Simulation summary

Task: estimate the r²SCAN result for a Ti substitutional on Nb (site 2 of 2) in Zr3Nb2MoN6 (space group P3m1) (1 in 8).
Answer: energy of substitution -0.95 eV

Task: estimate the vdW-DF2 result for a Sb substitutional on W in WMo2VTe8 (space group P-6m2) (1 in 4) (remark: doubtful: it includes the strain energy of another functional's geometry).
Answer: energy of substitution 1.96 eV